DFT results

r2SCAN+rVV10 run on Ta2PdSe6 (Cc) finished: formation energy = -0.77 eV/atom